First-principles data

LAK ΔSCF on r2SCAN geometries gives a Zn atom (neighbours O at 1.93, 1.93, 2.07, 2.09 and 2.26 Å; nearest metal Ga at 2.93 Å; 2.7 Å from the defect) at interstitial H (charge +1; as a hydroxyl; nearest metals In at 2.6 Å, Zn at 2.7 Å, In at 2.8 Å, Zn at 2.9 Å and In at 3.0 Å) in amorphous In-Ga-Zn-O (In:Ga:Zn = 1:2:1) (remark: not checked against measurements; a learned potential made the glass; without the cell's charged background, about 0.2 eV higher per unit of positive charge) a Zn 2p BE shift vs. mean Zn BE of the defect-free film of -0.12 eV.
LAK ΔSCF on r2SCAN geometries predicts that a Zn atom (with a share of the trapped electrons; neighbours O at 1.93 and 1.96 Å; nearest metal Zn at 2.51 Å; 1.59 Å from the defect) at an O vacancy with one H 2.7 Å away (charge -1; as H on metal; the missing O was bonded to 4 Zn; the metals nearest to the vacant site are Zn at 1.6 Å, Zn at 1.7 Å, Zn at 1.7 Å, Zn at 2.8 Å and Zn at 3.1 Å) in amorphous In-Zn mixed oxide with a molar In-to-Zn ratio of 1:5 (remark: not checked against measurements; a learned potential made the glass; metals trap two of the electrons, and in HSE06 such forms are almost never as stable as charge +1; without the cell's charged background, about 0.2 eV higher per unit of positive charge) has a Zn 2p BE shift vs. mean Zn BE of the defect-free film of 0.47 eV.
r2SCAN ΔSCF gives a Zn atom (with a share of the trapped electrons; neighbours O at 1.99, 2.13 and 2.15 Å; H at 2.20 Å; nearest metal Zn at 2.53 Å; 1.63 Å from the defect) at an O vacancy holding one H (charge -1; as H on metal; the missing O was bonded to 1 In, 1 Ga and 2 Zn; nearest metals Zn at 1.6 Å, Zn at 1.8 Å, Ga at 2.2 Å, In at 2.3 Å and Zn at 2.6 Å) in amorphous In-Ga-Zn-O (In:Ga:Zn = 1:3:6) (remark: not checked against measurements; a learned potential made the glass; it may ionize in a larger cell; metals trap two of the electrons, and in HSE06 such forms are almost never as stable as charge +1; without the cell's charged background, about 0.2 eV higher per unit of positive charge) a Zn 2p BE shift vs. mean Zn BE of the defect-free film of -0.24 eV.
r2SCAN ΔSCF gives a Zn atom (neighbours O at 1.92, 1.96, 2.00, 2.17 and 2.43 Å; nearest metal Zn at 2.92 Å; 2.42 Å from the defect) at interstitial H (charge +1; as a hydroxyl; nearest metals Zn at 2.4 Å, Zn at 2.5 Å, In at 2.6 Å, Zn at 2.6 Å and Zn at 3.0 Å) in amorphous In-Zn oxide (In:Zn = 2:1) (remark: not checked against measurements; a learned potential made the glass; without the cell's charged background, about 0.2 eV higher per unit of positive charge) a Zn 2p BE shift vs. mean Zn BE of the defect-free film of 0.22 eV.
LAK ΔSCF on r2SCAN geometries gives a Zn atom (with a share of the trapped electrons; neighbours O at 1.96 and 1.98 Å; nearest metal Zn at 2.53 Å; 1.5 Å from the defect) at an O vacancy (charge 0; the missing O was bonded to 4 Zn; nearest metals Zn at 1.2 Å, Zn at 1.5 Å, Zn at 2.6 Å, Zn at 3.0 Å and Zn at 3.0 Å) in amorphous In-Zn oxide (In:Zn = 1:3) (remark: not checked against measurements; a learned potential made the glass; it may ionize in a larger cell; includes a lasting rearrangement of the glass) a Zn 2p BE shift vs. mean Zn BE of the defect-free film of 0.06 eV.
HSE06 ΔSCF on r2SCAN geometries predicts that a Zn atom (neighbours O at 1.94, 2.00 and 2.00 Å; H at 1.61 Å; nearest metal Ga at 2.81 Å; 1.61 Å from the defect) at an O vacancy with one H 2.2 Å away (charge -1; as H on metal; the missing O was bonded to 1 In, 1 Ga and 1 Zn; the metals nearest to the vacant site are In at 1.6 Å, Ga at 1.7 Å, Zn at 2.5 Å, Zn at 2.7 Å and Ga at 3.7 Å) in amorphous-phase InGaZnO₄ (remark: not checked against measurements; a learned potential made the glass; metals trap two of the electrons, and in HSE06 such forms are almost never as stable as charge +1; without the cell's charged background, about 0.2 eV higher per unit of positive charge) has a Zn 2p BE shift vs. mean Zn BE of the defect-free film of 0.26 eV.
LAK ΔSCF on r2SCAN geometries predicts that the nearest metal to an H on metal at an O vacancy holding two H (charge 0) in amorphous In-Ga-Zn-O (In:Ga:Zn = 3:1:1) (remark: not checked against measurements; a learned potential made the glass; some sites aren't minima in HSE06; some sites include a lasting rearrangement of the glass) has a ΔEB(Zn 2p) relative to the Zn average in the defect-free film (mean of 7 sites where the atom is Zn) of 0.07 eV, a Zn 2p BE shift vs. the defect-free film's Zn mean (lowest of 7 Zn sites) of -0.26 eV, a Zn 2p core-level binding energy shift relative to the Zn average in the defect-free film (maximum over 7 sites where the atom is Zn) of 0.53 eV and a dispersion (1 s.d.) of zinc 2p core-level shifts among the 7 such sites occupied by zinc of 0.26 eV.
HSE06 ΔSCF on r2SCAN geometries gives a Zn atom (with a share of the trapped electrons; neighbours O at 2.03, 2.06 and 2.06 Å; nearest metal Zn at 2.45 Å; 2.31 Å from the defect) at interstitial H (charge -1; as a hydroxyl; nearest metals Zn at 2.3 Å, Zn at 2.5 Å, Zn at 2.5 Å, Zn at 2.6 Å and Zn at 2.9 Å) in amorphous In-Ga-Zn-O (In:Ga:Zn = 1:1:4) (remark: not checked against measurements; a learned potential made the glass; metals trap two of the electrons, and in HSE06 such forms are almost never as stable as charge +1; includes a lasting rearrangement of the glass; without the cell's charged background, about 0.2 eV higher per unit of positive charge) a Zn 2p BE shift vs. mean Zn BE of the defect-free film of 0.24 eV.
r2SCAN ΔSCF gives a Zn atom (neighbours O at 1.93, 1.97, 1.99 and 2.06 Å; nearest metal Ga at 3.10 Å) in amorphous In-Ga-Zn oxide (In:Ga:Zn = 3:2:1) (defect-free, quenched sample 8) (remark: not checked against measurements; a learned potential made the glass) a Zn 2p BE shift vs. mean Zn BE of the defect-free film of 0.06 eV.
PBEsol ΔSCF on HSE06 geometries gives a Zn atom (bonded to 4 O at 1.87 to 2.16 Å; 2.3 Å from the defect's centre; 0.8 Å into the amorphous InGaZnO4 from the interface) at an O vacancy (charge +2; 0.2 Å into the amorphous InGaZnO4 from the interface) in a stack of bilayer of a-Al₂O₃ on top of a-InGaZnO₄ (remark: atoms' shifts narrowly missed their lab check; one small model of the interface; includes a wider rearrangement of the stack) a Zn 2p binding energy shift relative to the average inside the defect-free amorphous InGaZnO₄ of 0.51 eV, an initial-state contribution to the Zn 2p core-level shift relative to the mean line position inside defect-free amorphous InGaZnO₄ of 0.43 eV and a final-state shift ΔEFS(Zn 2p) vs. the mean line inside a-InGaZnO₄ without the defect of 0.08 eV.
r2SCAN ΔSCF gives a Zn atom (neighbours O at 1.91, 1.98, 2.02 and 2.10 Å; nearest metal In at 2.91 Å; 2.51 Å from the defect) at an O vacancy (charge +2; the missing O was bonded to 1 In and 3 Zn; nearest metals Zn at 2.5 Å, In at 2.8 Å, Zn at 2.9 Å, Zn at 3.0 Å and Zn at 3.1 Å) in amorphous In-Zn mixed oxide with a molar In-to-Zn ratio of 1:2 (remark: not checked against measurements; a learned potential made the glass; without the cell's charged background, about 0.2 eV higher per unit of positive charge) a Zn 2p BE shift vs. mean Zn BE of the defect-free film of 0.65 eV.
r2SCAN ΔSCF gives a Zn atom (neighbours O at 1.88, 1.88 and 1.90 Å; nearest metal Zn at 2.63 Å; 2.14 Å from the defect) at an O vacancy (charge +2; the missing O was bonded to 2 In and 2 Zn; nearest metals Zn at 2.1 Å, In at 2.2 Å, In at 2.6 Å, Zn at 2.8 Å and Zn at 3.1 Å) in amorphous In-Ga-Zn-O (In:Ga:Zn = 5:1:6) (remark: not checked against measurements; a learned potential made the glass; without the cell's charged background, about 0.2 eV higher per unit of positive charge) a Zn 2p BE shift vs. mean Zn BE of the defect-free film of 0.87 eV.
PBEsol ΔSCF on HSE06 geometries predicts that a Zn atom (bonded to 1 H at 1.79 Å and 3 O at 1.90 to 1.98 Å; bonded to the added H; 1.4 Å into the amorphous In3GaZn2O8 from the interface) at an O vacancy with added 2 H (charge +2; 0.4 Å into the amorphous In3GaZn2O8 from the interface) in a stack of amorphous HfO2 on amorphous In3GaZn2O8 (remark: atoms' shifts narrowly missed their lab check; one small model of the interface) has a Zn 2p BE shift vs. the same atom without the defect of 0.95 eV, an initial-state contribution to the Zn 2p core-level shift relative to the same atom without the defect of 1.22 eV and a contribution of final-state screening to the zinc 2p XPS shift compared with the same atom without the defect of -0.27 eV.
r2SCAN ΔSCF predicts that a Zn atom (neighbours O at 1.92, 1.93 and 2.04 Å; H at 1.69 Å; nearest metal In at 2.76 Å; 1.69 Å from the defect) at an O vacancy holding one H (charge +1; as H on metal; the missing O was bonded to 1 In, 1 Ga and 1 Zn; nearest metals Zn at 1.9 Å, In at 2.2 Å, In at 3.0 Å, Zn at 3.1 Å and Zn at 3.1 Å) in amorphous In-Ga-Zn-O (In:Ga:Zn = 2:1:3) (remark: not checked against measurements; a learned potential made the glass; includes a lasting rearrangement of the glass; without the cell's charged background, about 0.2 eV higher per unit of positive charge) has a Zn 2p BE shift vs. mean Zn BE of the defect-free film of 0.10 eV.
LAK ΔSCF on r2SCAN geometries gives a Zn atom (neighbours O at 1.91, 1.97 and 2.03 Å; H at 1.66 Å; nearest metal Zn at 2.83 Å; 1.66 Å from the defect) at an O vacancy holding one H (charge +1; as H on metal; the missing O was bonded to 4 Zn; nearest metals Zn at 1.7 Å, Zn at 1.9 Å, Zn at 2.1 Å, Zn at 2.4 Å and Zn at 3.4 Å) in amorphous Ga-Zn oxide (Ga:Zn = 1:2) (remark: not checked against measurements; a learned potential made the glass; without the cell's charged background, about 0.2 eV higher per unit of positive charge) a Zn 2p BE shift vs. mean Zn BE of the defect-free film of 0.49 eV.
HSE06 ΔSCF on r2SCAN geometries gives a Zn atom (neighbours O at 1.97, 1.98 and 2.00 Å; H at 1.68 Å; nearest metal Ga at 3.12 Å; 1.68 Å from the defect) at an O vacancy holding one H (charge +1; as H on metal; the missing O was bonded to 1 Ga and 3 Zn; nearest metals Zn at 1.7 Å, Zn at 2.1 Å, Zn at 2.2 Å, Ga at 3.0 Å and Zn at 3.4 Å) in amorphous Ga-Zn mixed oxide with a molar Ga-to-Zn ratio of 1:5 (remark: not checked against measurements; a learned potential made the glass; without the cell's charged background, about 0.2 eV higher per unit of positive charge) a Zn 2p BE shift vs. mean Zn BE of the defect-free film of 0.26 eV.